Calculated properties

[our DFT code and PySCF (periodic CASCI)] Rb2KGaF6:Cr³⁺ at 2 GPa: ²E_g energy level = 1.966 eV, ⁴A_2g → ⁴T_2g absorption peak = 1.893 eV, optical emission energy = 1.498 eV
[our DFT code and PySCF (periodic CASCI)] Mn⁴⁺-activated Cs₂SiF₆ under a pressure of 8 GPa: ²E_g energy level = 1.752 eV, ΔE_Stokes of ⁴T_2 = 0.385 eV, optical emission energy = 1.752 eV
[embedded-cluster CASCI(3,5) on r2SCAN orbitals] Cs₂KInF₆:Cr³⁺ under a pressure of 7 GPa: ²E_g energy level = 1.969 eV, ΔE_Stokes of ⁴T_2 = 0.337 eV, optical emission energy = 1.456 eV
[our DFT code and PySCF (periodic CASCI)] Cr³⁺-doped K₂LiGaF₆: ²E_g energy level = 1.943 eV, ⁴A_2g → ⁴T_2g absorption peak = 1.840 eV, optical emission energy = 1.443 eV
[embedded-cluster CASCI(3,5) on r2SCAN orbitals] Cr³⁺-doped Cs₂LiScCl₆: ²E_g energy level = 1.716 eV, ⁴A_2g → ⁴T_2g absorption peak = 1.368 eV, optical emission energy = 1.036 eV
[our DFT code and PySCF (cRPA)] K₂LiAlF₆:Cr³⁺ under a pressure of 8 GPa: ²E_g energy level = 1.535 eV, ΔE_Stokes of ⁴T_2 = 0.292 eV, optical emission energy = 1.535 eV
[embedded-cluster CASCI(3,5) on r2SCAN orbitals] Cs₂LiInF₆:Cr³⁺ under a pressure of 2 GPa: ²E_g energy level = 1.950 eV, ⁴A_2g → ⁴T_2g absorption peak = 1.739 eV, optical emission energy = 1.358 eV
[our DFT code and PySCF (periodic CASCI)] Cs2KAlBr6:Cr³⁺ at 1 GPa: ²E_g energy level = 1.648 eV, ΔE_Stokes of ⁴T_2 = 0.272 eV, optical emission energy = 1.065 eV
[embedded-cluster CASCI(3,5) on r2SCAN orbitals] Rb₂NaAlF₆:Cr³⁺ under a pressure of 8 GPa: ²E_g energy level = 1.962 eV, ΔE_Stokes of ⁴T_2 = 0.307 eV, optical emission energy = 1.626 eV
[embedded-cluster CASCI(3,5) on r2SCAN orbitals] Cs2KScF6:Cr³⁺ at 1 GPa: ²E_g energy level = 1.971 eV, ΔE_Stokes of ⁴T_2 = 0.350 eV, optical emission energy = 1.374 eV